Relaxed structures from a DFT study of CH3 adsorbed on Rh(211) precovered with 2.8 CH2CHCH2 per nm²

They can include metastable forms and reference structures, such as a clean host or a free molecule. Learned potentials proposed many of the starting structures, and made any amorphous part.

A slab (C10H18Rh72), relaxed in rev-vdW-DF2 with the first 36 atoms held:
100
Lattice="10.4379 0 0 -2.0876 10.227 0 0 0 25" pbc="T T F"
Rh 9.394 0.852 6
Rh 7.307 2.557 6
Rh 5.219 4.261 6
Rh 3.131 5.966 6
Rh 1.044 7.67 6
Rh -1.044 9.375 6
Rh 3.479 0 6.778
Rh 1.392 1.704 6.778
Rh -0.696 3.409 6.778
Rh 7.654 5.114 6.778
Rh 5.567 6.818 6.778
Rh 3.479 8.523 6.778
Rh 5.915 0.852 7.556
Rh 3.827 2.557 7.556
Rh 1.74 4.261 7.556
Rh -0.348 5.966 7.556
Rh 8.002 7.67 7.556
Rh 5.915 9.375 7.556
Rh 0 0 8.334
Rh 8.35 1.704 8.334
Rh 6.263 3.409 8.334
Rh 4.175 5.114 8.334
Rh 2.088 6.818 8.334
Rh 0 8.523 8.334
Rh 2.436 0.852 9.112
Rh 0.348 2.557 9.112
Rh 8.698 4.261 9.112
Rh 6.611 5.966 9.112
Rh 4.523 7.67 9.112
Rh 2.436 9.375 9.112
Rh 6.959 0 9.89
Rh 4.871 1.704 9.89
Rh 2.783 3.409 9.89
Rh 0.696 5.114 9.89
Rh -1.392 6.818 9.89
Rh 6.959 8.523 9.89
Rh 1.04 7.661 10.643
Rh -1.059 9.36 10.65
Rh 9.375 0.839 10.656
Rh 7.295 2.547 10.652
Rh 5.203 4.248 10.679
Rh 3.13 5.945 10.661
Rh 1.369 1.685 11.406
Rh 9.715 3.4 11.419
Rh 7.649 5.094 11.406
Rh 5.55 6.789 11.412
Rh 3.47 8.504 11.399
Rh 1.374 10.216 11.399
Rh 5.908 0.867 12.189
Rh 3.842 2.555 12.216
Rh 1.746 4.27 12.174
Rh -0.36 5.977 12.209
Rh 8.006 7.672 12.184
Rh 5.918 9.374 12.221
Rh 10.428 -0.001 13.014
Rh 8.333 1.702 13.027
Rh 6.272 3.413 13.015
Rh 2.077 6.821 13.003
Rh 0.006 8.516 13.02
Rh 4.184 5.122 13.243
Rh 2.391 0.82 13.691
Rh 0.319 2.53 13.692
Rh 6.645 5.961 13.678
Rh 4.515 7.699 13.716
Rh 2.41 9.356 13.681
Rh 8.682 4.236 13.839
Rh 2.684 3.346 14.431
Rh 0.685 5.054 14.434
Rh 4.797 1.627 14.497
Rh -1.374 6.818 14.468
Rh 6.938 8.511 14.466
Rh 4.802 10.213 14.468
C 4.262 5.421 15.376
H 4.223 6.527 15.558
H 5.232 5.027 15.716
C 8.378 3.875 15.874
H 8.427 2.789 16.024
C 3.104 4.732 15.978
C 1.846 5.457 16.141
H 1.928 6.556 16.104
H 7.384 4.256 16.157
H -0.223 8.366 16.307
C -0.881 7.492 16.393
C 7.513 9.003 16.418
H 8.158 9.891 16.377
C 6.722 0.532 16.484
C 4.286 1.199 16.541
C 5.665 1.532 16.522
H 9.149 4.368 16.484
C 8.153 7.723 16.53
H 3.996 0.148 16.64
H 5.962 2.568 16.72
H 3.339 3.978 16.748
H 7.711 0.895 16.79
H 3.558 1.907 16.938
H 7.549 6.902 16.93
H 4.371 9.791 16.94
H 1.215 5.097 16.967
H -0.459 6.652 16.951
H 6.596 9.133 16.997

A slab (C10H18Rh72), relaxed in rev-vdW-DF2 with the first 36 atoms held:
100
Lattice="10.4379 0 0 -2.0876 10.227 0 0 0 25" pbc="T T F"
Rh 9.394 0.852 6
Rh 7.307 2.557 6
Rh 5.219 4.261 6
Rh 3.131 5.966 6
Rh 1.044 7.67 6
Rh -1.044 9.375 6
Rh 3.479 0 6.778
Rh 1.392 1.704 6.778
Rh -0.696 3.409 6.778
Rh 7.654 5.114 6.778
Rh 5.567 6.818 6.778
Rh 3.479 8.523 6.778
Rh 5.915 0.852 7.556
Rh 3.827 2.557 7.556
Rh 1.74 4.261 7.556
Rh -0.348 5.966 7.556
Rh 8.002 7.67 7.556
Rh 5.915 9.375 7.556
Rh 0 0 8.334
Rh 8.35 1.704 8.334
Rh 6.263 3.409 8.334
Rh 4.175 5.114 8.334
Rh 2.088 6.818 8.334
Rh 0 8.523 8.334
Rh 2.436 0.852 9.112
Rh 0.348 2.557 9.112
Rh 8.698 4.261 9.112
Rh 6.611 5.966 9.112
Rh 4.523 7.67 9.112
Rh 2.436 9.375 9.112
Rh 6.959 0 9.89
Rh 4.871 1.704 9.89
Rh 2.783 3.409 9.89
Rh 0.696 5.114 9.89
Rh -1.392 6.818 9.89
Rh 6.959 8.523 9.89
Rh 9.385 0.848 10.64
Rh 7.29 2.546 10.649
Rh 3.124 5.96 10.648
Rh -1.051 9.368 10.642
Rh 5.206 4.255 10.656
Rh 1.035 7.654 10.651
Rh 1.375 1.687 11.397
Rh 9.714 3.398 11.401
Rh 7.627 5.111 11.421
Rh 5.548 6.806 11.445
Rh 3.483 8.502 11.438
Rh 1.375 10.208 11.403
Rh 5.901 0.872 12.18
Rh 3.835 2.551 12.205
Rh 1.742 4.259 12.191
Rh -0.351 5.967 12.226
Rh 8.001 7.663 12.193
Rh 5.925 9.37 12.216
Rh 8.341 1.707 13.024
Rh 6.265 3.412 13.01
Rh 4.152 5.093 12.991
Rh 2.077 6.834 12.996
Rh 0.003 8.531 13.014
Rh 8.339 10.222 13.007
Rh 2.404 0.843 13.689
Rh 0.3 2.518 13.673
Rh 8.67 4.259 13.699
Rh 2.417 9.394 13.693
Rh 6.57 5.937 13.806
Rh 4.482 7.665 13.879
Rh 6.908 0.033 14.446
Rh 0.661 5.056 14.435
Rh 4.83 1.719 14.495
Rh 2.677 3.362 14.454
Rh -1.359 6.8 14.493
Rh 7 8.571 14.468
H 5.107 4.79 15.713
H 3.032 6.333 15.725
C 5.777 5.661 15.753
C 3.717 7.176 15.831
C 5.108 6.936 15.965
H 0.148 8.389 16.024
H -1.807 10.045 15.997
C 1.768 4.037 16.231
C 7.933 9.231 16.233
H 6.459 2.901 16.276
H 0.839 4.7 16.342
C -0.559 7.59 16.278
H 3.29 8.064 16.306
C 7.029 0.808 16.381
C 6.055 1.885 16.358
H 6.668 5.49 16.373
H 8.068 1.139 16.508
H 5.695 7.723 16.453
C 8.51 7.935 16.489
C 4.671 1.734 16.633
H 1.461 3.098 16.718
H 2.554 4.548 16.811
H -0.14 6.784 16.887
H 7.115 9.533 16.896
H 4.295 0.765 16.978
H 4.104 2.598 16.984
H 4.677 10.171 17.013
H 7.904 7.231 17.07

A slab (C10H18Rh72), relaxed in rev-vdW-DF2 with the first 36 atoms held:
100
Lattice="10.4379 0 0 -2.0876 10.227 0 0 0 25" pbc="T T F"
Rh 9.394 0.852 6
Rh 7.307 2.557 6
Rh 5.219 4.261 6
Rh 3.131 5.966 6
Rh 1.044 7.67 6
Rh -1.044 9.375 6
Rh 3.479 0 6.778
Rh 1.392 1.704 6.778
Rh -0.696 3.409 6.778
Rh 7.654 5.114 6.778
Rh 5.567 6.818 6.778
Rh 3.479 8.523 6.778
Rh 5.915 0.852 7.556
Rh 3.827 2.557 7.556
Rh 1.74 4.261 7.556
Rh -0.348 5.966 7.556
Rh 8.002 7.67 7.556
Rh 5.915 9.375 7.556
Rh 0 0 8.334
Rh 8.35 1.704 8.334
Rh 6.263 3.409 8.334
Rh 4.175 5.114 8.334
Rh 2.088 6.818 8.334
Rh 0 8.523 8.334
Rh 2.436 0.852 9.112
Rh 0.348 2.557 9.112
Rh 8.698 4.261 9.112
Rh 6.611 5.966 9.112
Rh 4.523 7.67 9.112
Rh 2.436 9.375 9.112
Rh 6.959 0 9.89
Rh 4.871 1.704 9.89
Rh 2.783 3.409 9.89
Rh 0.696 5.114 9.89
Rh -1.392 6.818 9.89
Rh 6.959 8.523 9.89
Rh 9.389 0.845 10.647
Rh 7.3 2.541 10.648
Rh 5.213 4.252 10.642
Rh 3.122 5.958 10.642
Rh 1.028 7.658 10.649
Rh -1.058 9.366 10.658
Rh 1.381 1.692 11.438
Rh 9.746 3.382 11.44
Rh 7.645 5.093 11.4
Rh 5.551 6.796 11.402
Rh 3.454 8.511 11.4
Rh 1.369 10.217 11.417
Rh 5.905 0.868 12.193
Rh 3.831 2.54 12.192
Rh 1.746 4.251 12.224
Rh -0.352 5.982 12.184
Rh 7.997 7.667 12.234
Rh 5.91 9.379 12.193
Rh 8.33 1.713 13.011
Rh 6.27 3.412 13.006
Rh 4.169 5.105 13.016
Rh 2.082 6.816 13.022
Rh 0.012 8.529 13.01
Rh 8.339 10.215 12.972
Rh 8.688 4.279 13.695
Rh 6.59 5.93 13.688
Rh 4.479 7.627 13.673
Rh 2.432 9.38 13.697
Rh 2.422 0.835 13.807
Rh 0.311 2.543 13.897
Rh 6.879 8.454 14.437
Rh 4.941 1.702 14.499
Rh 2.828 3.41 14.464
Rh 0.672 5.138 14.452
Rh 9.023 6.837 14.504
Rh 4.851 10.138 14.453
H 9.948 0.388 15.458
C 0.308 1.116 15.655
C 1.653 0.572 15.76
H -0.413 9.716 15.918
C -0.076 2.427 16.02
H 6.429 3.401 15.952
H 4.286 4.851 16.13
H 0.457 7.992 16.102
C 5.823 2.535 16.245
H 9.306 2.64 16.209
C 5.676 9.402 16.238
C 3.696 3.94 16.301
C -0.014 7.021 16.293
H 6.442 8.56 16.35
H 2.316 1.112 16.444
C 0.896 5.902 16.381
C 4.442 2.722 16.521
H 1.953 6.173 16.482
H 0.632 3.038 16.585
C -1.393 6.997 16.632
H 4.789 8.993 16.748
H 8.181 0.034 16.788
H 6.36 1.758 16.796
H 2.839 4.09 16.969
H 8.576 7.932 16.951
H 3.947 1.94 17.106
H 0.581 5.088 17.051
H 8.62 6.092 17.079

A slab (C10H18Rh72), relaxed in rev-vdW-DF2 with the first 36 atoms held:
100
Lattice="10.4379 0 0 -2.0876 10.227 0 0 0 25" pbc="T T F"
Rh 9.394 0.852 6
Rh 7.307 2.557 6
Rh 5.219 4.261 6
Rh 3.131 5.966 6
Rh 1.044 7.67 6
Rh -1.044 9.375 6
Rh 3.479 0 6.778
Rh 1.392 1.704 6.778
Rh -0.696 3.409 6.778
Rh 7.654 5.114 6.778
Rh 5.567 6.818 6.778
Rh 3.479 8.523 6.778
Rh 5.915 0.852 7.556
Rh 3.827 2.557 7.556
Rh 1.74 4.261 7.556
Rh -0.348 5.966 7.556
Rh 8.002 7.67 7.556
Rh 5.915 9.375 7.556
Rh 0 0 8.334
Rh 8.35 1.704 8.334
Rh 6.263 3.409 8.334
Rh 4.175 5.114 8.334
Rh 2.088 6.818 8.334
Rh 0 8.523 8.334
Rh 2.436 0.852 9.112
Rh 0.348 2.557 9.112
Rh 8.698 4.261 9.112
Rh 6.611 5.966 9.112
Rh 4.523 7.67 9.112
Rh 2.436 9.375 9.112
Rh 6.959 0 9.89
Rh 4.871 1.704 9.89
Rh 2.783 3.409 9.89
Rh 0.696 5.114 9.89
Rh -1.392 6.818 9.89
Rh 6.959 8.523 9.89
Rh -1.051 9.362 10.645
Rh 9.376 0.84 10.656
Rh 7.291 2.541 10.66
Rh 5.212 4.245 10.652
Rh 3.112 5.956 10.665
Rh 1.045 7.657 10.658
Rh 1.372 1.691 11.401
Rh 9.719 3.393 11.418
Rh 7.653 5.096 11.411
Rh 5.554 6.795 11.393
Rh 3.457 8.499 11.413
Rh 1.386 10.206 11.4
Rh 3.839 2.557 12.184
Rh 1.746 4.273 12.189
Rh -0.349 5.958 12.176
Rh 8.002 7.688 12.201
Rh 5.914 9.386 12.194
Rh 5.905 0.853 12.254
Rh 8.345 1.713 13.008
Rh 6.25 3.42 13.021
Rh 4.174 5.105 13.016
Rh -0.009 8.524 13.004
Rh -2.086 10.22 13.024
Rh 2.094 6.813 13.238
Rh 2.406 0.842 13.682
Rh 0.333 2.536 13.696
Rh 6.6 5.952 13.692
Rh 4.556 7.652 13.679
Rh 2.424 9.373 13.71
Rh 8.645 4.225 13.828
Rh 2.742 3.35 14.444
Rh 0.617 5.052 14.435
Rh 9.048 6.775 14.436
Rh 4.796 1.66 14.513
Rh 6.952 8.46 14.468
Rh 4.885 10.217 14.471
C 2.183 7.128 15.377
H 2.144 8.234 15.558
H 3.157 6.734 15.706
H 7.43 3.237 15.926
C 8.222 3.993 15.862
C 1.027 6.44 15.98
H 8.657 1.29 16.118
C -0.228 7.17 16.149
H -0.139 8.268 16.124
C 7.816 0.612 16.296
H 7.871 4.939 16.304
H 9.128 3.65 16.386
H 8.214 9.662 16.443
C 4.431 2.613 16.508
C 3.281 3.506 16.451
C 7.388 8.939 16.453
C 6.055 9.463 16.522
H 3.313 0.762 16.632
C 4.315 1.199 16.554
H 5.408 3.071 16.699
H 3.503 4.558 16.676
H 1.254 5.66 16.728
H 7.008 1.05 16.887
H 5.106 0.594 17
H 2.374 3.139 16.956
H -0.864 6.808 16.97
H 7.588 8.024 17.019
H 5.284 8.815 16.952
